Calculated properties

Formula  Symmetry  Method  Result  measured
Ga2Eu3O7  I4/mmm, No. 139  DFT-r2SCAN  density 8.09 g/cm³; cohesive energy 5.43 eV/atom; states at Fermi level 0.98 per eV per atom  -
PdCs2Sb2  P4/mmm, No. 123  DFT-r2SCAN  density 4.70 g/cm³; energy above competing phases 143 meV/atom; cohesive energy 2.60 eV/atom  -
IrCsSe2  P63/mmc, No. 194  DFT-PBE  density 7.73 g/cm³; energy above competing phases 37 meV/atom; cohesive energy 3.90 eV/atom  -
NaSiO5As  C2/c, No. 15  DFT-r2SCAN  density 4.19 g/cm³; energy above competing phases 81 meV/atom; cohesive energy 4.93 eV/atom  -
Pb2Na2O5  P21/m, No. 11  DFT-r2SCAN  density 7.24 g/cm³; energy above competing phases 25 meV/atom; cohesive energy 3.74 eV/atom  -
NaBiI4O12  P1, No. 1  DFT-PBE  density 4.96 g/cm³; energy above competing phases 29 meV/atom  -
Fe7As  C2/m  DFT-r2SCAN  density 8.05 g/cm³; energy above competing phases 8 meV/atom; cohesive energy 4.48 eV/atom; states at Fermi level 0.44 per eV per atom  -
Cs3Fe2I2Cl7  C2/m  r²SCAN+U+rVV10  density 3.82 g/cm³; energy above competing phases 88 meV/atom  -
CaIrO3-type CoNaF3  -  DFT-r2SCAN  density 4.08 g/cm³; energy above competing phases 13 meV/atom; cohesive energy 4.23 eV/atom  -
NbLaF8  Cccm, No. 66  DFT-r2SCAN  density 3.52 g/cm³; energy above competing phases 53 meV/atom; cohesive energy 5.49 eV/atom  -
orthorhombic CuGeO3  Pmma  r²SCAN+rVV10  density 5.23 g/cm³; energy above competing phases 61 meV/atom; cohesive energy 4.75 eV/atom  density = 5.11 g/cm³
AgAuP2O6  Cm  DFT-PBE  density 2.77 g/cm³; energy above competing phases 13 meV/atom; cohesive energy 4.59 eV/atom  -
Na5Te3  I4/m, No. 87  r²SCAN+rVV10  density 3.08 g/cm³; energy above competing phases 68 meV/atom; cohesive energy 2.62 eV/atom  -
SrNiOsO6  P312  r²SCAN+U  density 5.87 g/cm³; energy above competing phases 28 meV/atom  -
Fe11O16  P2/m, No. 10  r²SCAN+U  density 4.92 g/cm³; energy above competing phases 27 meV/atom  -
MnZnS2  P3m1, No. 156  HSE06+D3  density 3.78 g/cm³  -
Ga2Be9Ni6Nb2  R-3m, No. 166  DFT-r2SCAN  density 6.42 g/cm³; energy above competing phases 146 meV/atom; cohesive energy 4.51 eV/atom; states at Fermi level 0.54 per eV per atom  -
Fe4Rb2O7  C2/m, No. 12  r²SCAN+U  density 4.90 g/cm³; energy above competing phases 91 meV/atom  -
InTl2Cs3  I4/mmm, No. 139  DFT-PBE  density 4.88 g/cm³; energy above competing phases 11 meV/atom; cohesive energy 1.54 eV/atom  -
PtNdGe  Imm2, No. 44  DFT-PBE  density 10.78 g/cm³; states at Fermi level 0.65 per eV per atom  -
CuLiF4  P21212, No. 18  DFT-r2SCAN  density 4.01 g/cm³; energy above competing phases -11 meV/atom; cohesive energy 3.69 eV/atom  -
NaTlHg2F6  Pmc21  r²SCAN+rVV10  density 7.95 g/cm³; cohesive energy 2.97 eV/atom  -
AgMgYb  Pnma, No. 62  DFT-r2SCAN  density 7.09 g/cm³; energy above competing phases -44 meV/atom; cohesive energy 2.49 eV/atom; states at Fermi level 0.79 per eV per atom  -
ordered W0.5Mo0.5O3  R3, No. 146  DFT-r2SCAN  density 5.79 g/cm³; energy above competing phases 19 meV/atom; cohesive energy 6.00 eV/atom  -